compound	symmetry	system	theory	remark	quadrupole coupling eQVzz/h of ⁹¹Zr [MHz]
monoclinic ZrO2	P21/c	N on O's site next to Ta on Zr's site, charge -1, spin 1/2, on the O site with 4 Zr at a mean 2.21 Å, about C1 symmetry, nucleus: Zr with 6 O at 2.07 to 2.32 Å and 1 N at 2.19 Å, 3.26 Å from the atom with the most spin	r2SCAN on HSE06 geometries	not checked against measurements	27.2
HZO	Pc	lanthanum–tungsten complex (LaZr–WHf), polar orthorhombic phase, Hf and Zr in alternate (001) planes, charge -3, spin 1, about C1 symmetry, nucleus: Zr with 7 O at 2.06 to 2.22 Å, 3.46 Å from the atom with the most spin	PBEsol on HSE06 geometries	not checked against measurements	24.5